First-principles data

crystal  space group  method  m_e* [m₀]
tetragonal YZnAsO  P4/nmm, no. 129  r2SCAN, without spin-orbit coupling, over all directions  0.57